monoclinic TiVCo2Si2 (titanium vanadium cobalt silicide) [P21/m], (010) face, 7.3 Å thin film by GGA-PBE => average nearest-neighbor distance 2.329 Å, distance between the top and bottom atomic planes of the slab 5.874 Å, min. internuclear distance 2.240 Å
monoclinic RuCoSi2 (ruthenium cobalt silicide) [P21] by r²SCAN => density of electronic states g(E) within roughly 0.2 eV on either side of the Fermi level 0.072 states/eV per atom, spin polarization ratio near the Fermi energy 41.31 %, largest atomic spin magnetic moment 0.996 μ_B
B2 TiZn [Pm-3m], (110) face, 10.9 Å thin film by GGA-PBEsol => average nearest-neighbor distance 2.685 Å, distance between the top and bottom atomic planes of the slab 8.792 Å, min. internuclear distance 2.685 Å
rhombohedral InGaS2 (indium gallium sulfide) [R3m] by PBE+D3(BJ) => unit-cell edge length a 3.728 Å, unit-cell parameter c 23.61 Å
Mg3Cd2O5 [Immm], (010) surface, 6.7 Å film by GGA-PBEsol => average nearest-neighbor distance 2.151 Å, distance between the top and bottom atomic planes of the slab 4.636 Å, min. internuclear distance 2.074 Å
trigonal CaMg2Bi2 intermetallic [P-3m1], (11-20) face, 9.6 Å thin film by GGA-PBE => conduction band minimum below the vacuum level 3.49 eV
hexagonal RuIr intermetallic [P-6m2], (11-20) face, 9.5 Å thin film by PW91 => work function 4.54 eV
trigonal PtSeTe [P3m1], neutral Pt_Se defect, 27 atoms/cell by GGA-PBE => density of electronic states g(E) within roughly 0.4 eV on either side of the Fermi level 0.306 states/eV per atom
beta-MoGe2 [I4/mmm], (001) surface, 16.4 Å film by GGA-PBE => work function 4.52 eV
monoclinic YScAl4N6 (yttrium scandium aluminum nitride) [Cm], C_N defect (next to 3 Al and 1 Sc), substituted fraction x = 1/18 by PET-OMat-S (machine-learned potential) => substitutional energy 4.29 eV
famatinite-type Cu3SbSe4, Zn_Cu defect (site 1 of 2), substituted fraction x = 1/12 by GGA-PBEsol => unit-cell edge length a 5.653 Å, unit-cell parameter c 11.24 Å, ⟨d_NN⟩ (dopant site, 4-fold coordination) 2.455 Å, change in cell volume per atom 1.113 %
2H-niobium(IV) sulfide by PBE+D3(BJ) => unit-cell edge length a 3.302 Å, unit-cell parameter c 11.89 Å, density 4.643 g/cm³, average nearest-neighbor distance 2.466 Å, mean spacing of neighbouring layers 5.946 Å [experiment: a = 3.31, c = 11.89 Å (hexagonal, two-layer), density 4.41 g/cm³ (hexagonal)]